Calculated properties

| Formula | Space group | Case | Theory | Remark | Substitution energy [eV] |
|---|---|---|---|---|---|
| Si5CGe4 | P1 | As substituting for Ge (site 4 of 4), 1 in 12 | DFT (PBEsol) | - | 0.42 |
| BaInP | Pnma | Se atom occupying a P lattice site (Se$_{P}$), 1/8 substitution | DFT (PBEsol) | - | -0.71 |
| Ti3Ni4 | R-3 | Pb substituting for Ti, 1 in 12 | DFT (PBEsol) | doubtful: the cells may differ in a second way, such as a distortion that only some of them made, so their differences needn't come from the stated change | 1.18 |
| La3NOS2 | C2/m | Br substituting for S (6-fold site), 1 in 8 | DFT-LDA | doubtful: it includes the strain energy of another functional's geometry | 0.56 |
| CaPtAs | Pmc2$_{1}$ | Ba atom occupying a Ca lattice site (Ba$_{Ca}$) (next to 4 As and 6 Pt), 1/8 substitution | HSE06 hybrid DFT | - | 0.58 |
| Cu2ZnSiS4 | Pmn21 | W substituting for Si, 1 in 4 | DFT (PBEsol) | - | 2.45 |
| HfWSi | Pnma | Zn atom occupying a W lattice site (Zn$_{W}$), 1/8 substitution | DFT (PBEsol) | - | 0.98 |
| Cr$_{2}$Se$_{2}$ClI | Pmm2 | Br atom occupying an I lattice site (Br$_{I}$), 1/4 substitution | SevenNet-l3i5 (machine-learned potential) | doubtful: it includes the strain energy of another functional's geometry | -0.63 |
| Ca4MgAg | P4/mmm | Cd substituting for Ag, 1 in 4 | DFT-LDA | doubtful: it includes the strain energy of another functional's geometry | -0.11 |
| SrIn$_{5}$ | F$\bar{4}$3m | Ag atom occupying an In lattice site (Ag$_{In}$) (6-fold site), 1/20 substitution | MACE-MPA-0 (machine-learned potential) | - | 0.04 |
| Cs$_{2}$ThCl$_{6}$ | Fm$\bar{3}$m | Ba atom occupying a Cs lattice site (Ba$_{Cs}$), 1/8 substitution | SevenNet-l3i5+D3(BJ) (machine-learned potential) | - | -1.11 |
| LaRh$_{2}$GaGe | I4mm | Al atom occupying a Ga lattice site (Al$_{Ga}$), 1/5 substitution | r²SCAN+D3(BJ)-ATM+SOC | - | -0.10 |
| Cd$_{4}$Hg$_{2}$Se$_{3}$Te$_{3}$ | P3m1 | Sb atom occupying a Hg lattice site (Sb$_{Hg}$) (next to 1 Se and 3 Te), 1/6 substitution | PET-OMat-S (machine-learned potential) | - | 0.94 |
| L1₂-ordered Pt$_{3}$Ag | - | Sc atom occupying a Pt lattice site (Sc$_{Pt}$), 1/24 substitution | r2SCAN meta-GGA | - | -3.50 |
| In$_{2}$PSb | P$\bar{1}$ | Te atom occupying a P lattice site (Te$_{P}$) (6-fold site), 1/9 substitution | DFT (PBEsol) | - | -0.37 |
| CuCdGaS$_{3}$ | Cm | P atom occupying a S lattice site (P$_{S}$) (next to 2 Cd, 1 Cu and 1 Ga), 1/18 substitution | HSE06 hybrid DFT | - | 2.17 |
| Ca$_{3}$Pd$_{9}$B$_{2}$Sn | P$\bar{3}$m1 | Zr atom occupying a Ca lattice site (Zr$_{Ca}$) (12-fold site), 1/6 substitution | mBEEF | doubtful: it includes the strain energy of another functional's geometry | -0.25 |
| CrIr3 | Pm-3m | Ru substituting for Cr, 1 in 8 | r²SCAN+rVV10 | doubtful | 0.80 |
| Ti2RhCuAl8 | P4/mmm | Si substituting for Al (next to 5 Al, 2 Rh and 2 Ti), 1 in 16 | PET-MAD-S 1.6 (machine-learned potential) | - | -0.02 |
| hexagonal GdInO$_{3}$ | - | Pb atom occupying an In lattice site (Pb$_{In}$), 1/6 substitution | r2SCAN meta-GGA | doubtful: the cell isn't fully relaxed | 2.60 |
| MgC$_{2}$ | P4$_{2}$/mnm | Ge atom occupying a Mg lattice site (Ge$_{Mg}$), 1/16 substitution | BLYP | doubtful: it includes the strain energy of another functional's geometry | 4.13 |
| LaPt$_{3}$Al$_{2}$ | P6/mmm | Sn atom occupying an Al lattice site (Sn$_{Al}$), 1/12 substitution | DFT (PBEsol) | - | 1.30 |
| GaTaOCl4 | - | bromine on the chlorine site (Br(Cl)) in a sheet, 1 in 16 | HSE06 hybrid DFT | - | 0.39 |
| MgLaSn$_{2}$ | I$\bar{4}$2m | Y atom occupying a La lattice site (Y$_{La}$) (12-fold site), 1/8 substitution | N12 | doubtful: it includes the strain energy of another functional's geometry | 0.26 |
| Nb4AlC2P | P-6m2 | Si substituting for Al, 1 in 4 | r²SCAN+D3(BJ)-ATM | - | 0.06 |
| Ca$_{2}$Pd$_{3}$AuAl$_{4}$ | P$\bar{4}$m2 | Zr atom occupying a Ca lattice site (Zr$_{Ca}$), 1/8 substitution | PET-OMat-S (machine-learned potential) | - | 0.69 |
| Ag$_{5}$Cu$_{3}$ | P4mm | Cd atom occupying a Cu lattice site (Cd$_{Cu}$) (site 1 of 3), 1/12 substitution | r²SCAN+rVV10 | doubtful: it includes the strain energy of another functional's geometry | -0.13 |
| In$_{3}$Al$_{3}$PAs$_{5}$ | Pm | S atom occupying an As lattice site (S$_{As}$) (site 3 of 5), 1/10 substitution | GAM | doubtful: it includes the strain energy of another functional's geometry | 0.03 |
| HfTaSnSe6 | P3m1 | Nb substituting for Ta, 1 in 4 | rev-vdW-DF2 | - | -0.19 |
| Cd$_{4}$ZnSeTe$_{4}$ | I$\bar{4}$m2 | Ga atom occupying a Cd lattice site (Ga$_{Cd}$) (next to 4 Te), 1/20 substitution | DFT (PBEsol) | doubtful | 0.82 |
| CsLi$_{2}$BiBr$_{6}$ | R$\bar{3}$ | Na atom occupying a Li lattice site (Na$_{Li}$), 1/6 substitution | HSE06 hybrid DFT | doubtful: it includes the strain energy of another functional's geometry | -0.06 |
| Zn$_{2}$SiO$_{4}$ phase II | - | Ge atom occupying a Zn lattice site (Ge$_{Zn}$), 1/8 substitution | DFT (PBEsol) | - | 1.94 |